Simulation summary

first intermediate in the aqueous cleavage of the Si-P bond of SiH2(OH)-PH2 (a cluster model of phosphorus-doped silicon) by water (helped by NH3), 3 further explicit waters, etchant at 1 mol/L, associative path; at this point: adduct | ωB97M-V/SMD//B3LYP-D4 | WBI(Si–P_leaving) 0.70 | central Si atomic charge (IAO) 1.12 e | leaving P atom charge (IAO) -0.38 e